At the HSE06 level, Al<sub>2</sub>FeO<sub>4</sub> in P1 shows a maximum absolute local magnetic moment on Fe (atomic-sphere integration) of 3.38 μB.

At the HSE06 level, CoAgKCl<sub>5</sub> in C2/c shows a maximum absolute local magnetic moment on Co (atomic-sphere integration) of 2.59 μB, a maximum absolute local magnetic moment on Ag (atomic-sphere integration) of 0.36 μB and a maximum absolute local magnetic moment on Cl (atomic-sphere integration) of 0.13 μB.